Calculated properties

With r²SCAN, we obtain for Zn3BeSe4 (I-42m) a shear modulus of 35 GPa and a Young's modulus of 90 GPa.
Calculations on Pr2Dy2Bi2O8BrCl (P4mm) with HSE06 (remark: 4f levels left out) yield a calculated band gap of 2.91 eV.
With r2SCAN+rVV10, we obtain for tetragonal MgZn2S3 (I-4m2) a formation energy of -1.18 eV/atom.
Calculations on the (010) surface plane of orthorhombic CsYZnTe3 (Cmcm) with r²SCAN yield an ionization energy of 2.92 eV.
Calculations on Li3NiIr5Zn (Cm) with PBEsol yield a volume of 13.0 Å³/atom.
Calculations on the (221) surface plane of cubic LiCd3 (Pm-3m) with r²SCAN yield a surface energy of 0.60 J/m2.
With r²SCAN, we obtain for the (001) surface plane of tetragonal Y4GaSe3 (I4/mmm) a surface energy of 0.70 J/m2.
With r²SCAN, we obtain for Ta3Ge (Cmcm) a net magnetic moment of 0.00 μB/atom.
Calculations on trigonal CuInS2 (P3m1) with r²SCAN yield a density of 5.21 g/cm³, an energy above competing phases of 89 meV/atom and a cohesive energy of 3.60 eV/atom. As measured, CuInS2 (chalcopyrite, I-42d) has a density of 4.75 g/cm³.
Calculations on monoclinic In3SbTe3 (Cm) with r2SCAN+rVV10 yield a shear modulus of 15 GPa and a Young's modulus of 38 GPa.
With HSE06+D3, we obtain for Li2VTe2 (R-3m) a formation energy of -1.03 eV/atom.
Calculations on orthorhombic K2OsO4 (Amm2) with r2SCAN+rVV10 yield a largest atomic moment of 0.67 μB, a magnetisation of 0.00 T and a lead of parallel spins over the best other order of -63 meV per magnetic atom.
Calculations on monoclinic SrLu3AlSiO9 (P21/c) with r²SCAN yield a calculated band gap of 4.80 eV.
Calculations on orthorhombic CuSbTe2 (Cmc21) with r2SCAN+rVV10 yield a density of 6.21 g/cm³, an energy above competing phases of 51 meV/atom and a cohesive energy of 3.04 eV/atom.
Calculations on monoclinic CrVO2(OH)2 (C2/m) with r2SCAN+rVV10 yield a formation energy of -2.02 eV/atom.
Calculations on orthorhombic Sr18NiTi6Ge2O36 (Fmmm) with r²SCAN yield a calculated band gap of 1.14 eV.
With r2SCAN+U, we obtain for 2H delafossite CuInO2 (temperature: 300, grain: 50) a lattice thermal conductivity along c at 300 K by the Boltzmann equation in r2SCAN+U of 40.55 W/(m K) and a share of the lattice thermal conductivity in r2SCAN+U at 300 K that is left in grains of 50 nm of 32 %.
With phonons alone in r2SCAN, at 300 K, we obtain for orthorhombic Zr3GeC (Cmcm) (spin-orbit: if heavy) a phonon-limited resistivity at 300 K in r2SCAN, with any correction for spin-orbit coupling of 31.07 μΩ cm and a mean free path of electrons at 300 K in r2SCAN, with any correction for spin-orbit coupling of 5.1 nm.
Calculations on monoclinic CuRhSe4 (P21/c) with r²SCAN yield a net magnetic moment of 0.00 μB/atom.
With r²SCAN, we obtain for the (010) surface of BaSnGe (Pnma) a surface energy of 0.44 J/m2.
With HSE06, we obtain for CaLa2C6 (P21/c) a calculated least direct gap of 2.27 eV.
With r²SCAN, we obtain for rhombohedral Fe3Co2Rh3 (R-3m) a shear modulus of 99 GPa and a Young's modulus of 257 GPa.
Calculations on NBrO3 (P212121) (element: N, hole: whole) with r2SCAN, with a whole hole yield a first inflection of the N K edge with a whole hole of 404.2 eV, a first peak of the N K edge with a whole hole of 404.6 eV, a cross-section at the first peak of the N K edge with a whole hole of 6.023 Mb and a tallest peak of the N K edge with a whole hole of 404.6 eV.
With r²SCAN, we obtain for trigonal Li2SnS2 (P-3m1) (remark: without LO-TO splitting) a highest zone-center phonon frequency of 348 cm-1.